DFT results

Within HSE06+D3, SnSc₂MgO₆ (P-3m1, No. 164) is found to have a volume per atom of 12.2 Å³/atom.
Within PET-OMat-S (machine-learned potential), BeCd₂Mg₃Se₆ (P3m1, No. 156) is found to have a volume per atom of 26.4 Å³/atom.